gas-phase dissociative ionization e⁻ + WO2(OMe)2 → WO(OMe)2 + O⁺ + 2 e⁻; r²SCAN-D4//ωB97X-D3(BJ) (remark: not checked against measurements); minimum energy thermochemically required for the reaction at 0 K: 20.99 eV
gas-phase ion-pair process e⁻ + Co(CO)(NO) → Co(CO)⁺ + NO⁻ + e⁻; r²SCAN-D4//ωB97X-D3(BJ) (remark: not checked against measurements); minimum energy thermochemically required for the reaction at 0 K: 9.58 eV
dissociative electron ionisation of an isolated BFI molecule giving neutral BI, F⁺ and 2 outgoing electrons; PBE0-D3(BJ)//ωB97X-D3(BJ) (remark: not checked against measurements); minimum energy thermochemically required for the reaction at 0 K: 23.24 eV
gas-phase ion-pair formation e⁻ + InCl(NMe3) → In(NMe3)⁺ + Cl⁻ + e⁻; B2GP-PLYP-D3(BJ)//ωB97X-D3(BJ) (remark: not checked against measurements); minimum energy thermochemically required for the reaction at 0 K: 5.73 eV